First-principles data

According to r²SCAN, the Al_{Zn} defect (site 1 of 3) in InZn4Pt3Sr2 in C222, orthorhombic (substitution level 1/12) has a density of electronic states g(E) within roughly 0.4 eV on either side of the Fermi level of 0.402 states/eV per atom. According to r²SCAN, the In_{Ge} defect in AgMgBaGe2 in I-4m2, tetragonal (substitution level 1/18) has a cell length a of 4.591 Å, a cell length c of 11.33 Å, an average of the 5 shortest interatomic distances from the doping site of 2.831 Å and a volume change per atom of 1.080 %. At the HISS level, SrAs in P-6m2, hexagonal shows a theoretical max. energy gap near E_F of 0.834 eV and a theoretical E_LUMO − E_HOMO of 0.834 eV. According to r²SCAN, the (100) surface of CuAuSn in I4/mmm (8.2 Å film) (remark: doubtful) has a density of electronic states g(E) within roughly 0.2 eV on either side of the Fermi level of 0.362 states/eV per atom. According to HSE, the neutral Se_{Ni} defect (next to 2 S and 4 Se) in a sheet of Ni2Se3S (36-atom supercell) has a theoretical max. energy gap near E_F of 0.577 eV and a theoretical E_LUMO − E_HOMO of 0.577 eV. According to WC, a (311) slab of alpha′-InAg3 (d_slab = 7.5 Å) has a theoretical band gap of 0.00 eV. According to HSE12, a (101) slab of ZnNb4Si in P4/mcc, tetragonal (d_slab = 7.8 Å) has a theoretical band gap of 0.00 eV. At the HSE level, the (110) surface of BaAg3Sb2 in C2/m (13.2 Å film) (remark: doubtful: it includes the strain energy of another functional's geometry) shows a surface energy of 0.53 J/m2.